DFT results

r2SCAN+rVV10 predicts that a (012)-oriented ZnSiAsP surface (I2_12_12_1) has a γ_surf of 1.04 J/m². r²SCAN gives a (100)-oriented Hf3LiSi3 surface (C2/m) a γ_surf of 1.82 J/m². r²SCAN gives the (101) surface of Y2Ge2O7 (P43212) (remark: perhaps lowered by a distortion) a γ_surf of 1.22 J/m². r²SCAN predicts that a (21-30)-oriented Mn12Dy2P7 surface (P-6) has a γ_surf of 1.59 J/m². r²SCAN predicts that a (310)-oriented antiperovskite ZnCo3N surface has a γ_surf of 1.91 J/m². r²SCAN gives a (211)-oriented RuMgLaBaO6 surface (I-4) (remark: may be polar) a γ_surf of 1.40 J/m². r2SCAN+U gives a (011)-oriented orthorhombic GaFeO3 surface (remark: may be polar) a γ_surf of 1.20 J/m². r²SCAN gives a (012)-oriented InCuTeS surface (I2_12_12_1) a γ_surf of 0.38 J/m². GGA-PBEsol gives the (101) surface of FeB-type HfB (Pnma) a γ_surf of 2.73 J/m². r²SCAN gives a (110)-oriented LiKSO4 surface (Pna2_1) a γ_surf of 0.37 J/m². r2SCAN+rVV10 predicts that a (30-1)-oriented Sn2Mg2AsP3 surface (C2) has a γ_surf of 0.89 J/m². r2SCAN+rVV10 gives a (03-2)-oriented Cu3Ag3P2S8 surface (P1) (remark: perhaps lowered by a distortion) a γ_surf of 0.40 J/m². r2SCAN+rVV10 gives a (121)-oriented scheelite-type TcAgO4 surface a γ_surf of 0.59 J/m². r²SCAN gives the (001) surface of KLi2P (Pmmn) a γ_surf of 0.41 J/m². r²SCAN predicts that a (1-11)-oriented SnZnCu2Te2Se2 surface (P1) (remark: may be polar) has a γ_surf of 0.40 J/m². r²SCAN predicts that a (31-2)-oriented Tl5Pd2Na5 surface (C2/m) has a γ_surf of 0.23 J/m². r²SCAN predicts that a (100)-oriented Ga5CoSc surface (P4/mmm) (spin polarization neglected) has a γ_surf of 1.33 J/m². r²SCAN gives a (20-1)-oriented monoclinic Cr3Se4 surface a γ_surf of 0.36 J/m². r²SCAN predicts that a (11-22)-oriented In3Zr5C surface (P6_3/mcm) has a γ_surf of 1.66 J/m². r2SCAN+U+rVV10 gives a (11-20)-oriented CrI3 surface (P6_3/mcm) a γ_surf of 0.14 J/m². r2SCAN+rVV10 gives a (010)-oriented HgAgTlSe3 surface (Cm) a γ_surf of 0.36 J/m². r²SCAN predicts that the (101) surface of HfCoGe (Pnma) has a γ_surf of 1.91 J/m². r²SCAN gives a (110)-oriented CdAg2SiSe3S surface (Pmn2_1) a γ_surf of 0.23 J/m². r²SCAN predicts that a (20-1)-oriented Cu3Pd4 surface (C2/m) has a γ_surf of 1.60 J/m². r²SCAN gives a (121)-oriented Bi2Cs5 surface (Ibam) a γ_surf of 0.14 J/m². r2SCAN+rVV10 gives a (105)-oriented Bi2Pt2Cs surface (I4/mmm) (remark: perhaps lowered by a distortion) a γ_surf of 0.32 J/m². r²SCAN gives a (11-3)-oriented TaTmSr2O6 surface (P2_1/c) a γ_surf of 1.34 J/m². r²SCAN gives a (112)-oriented InZnAgTe3 surface (Cm) a γ_surf of 0.30 J/m². r²SCAN gives a (112)-oriented Ta2Si surface (Pnma) a γ_surf of 2.59 J/m². r2SCAN+rVV10 gives the (110) surface of BaCd (Pm-3m) a γ_surf of 0.56 J/m². r²SCAN predicts that a (10-11)-oriented Pb3Ca9O2 surface (P-3m1) (remark: may be polar) has a γ_surf of 0.91 J/m². r²SCAN predicts that a (011)-oriented Zn9Ni2Sc3 surface (Immm) (spin polarization neglected) has a γ_surf of 1.36 J/m².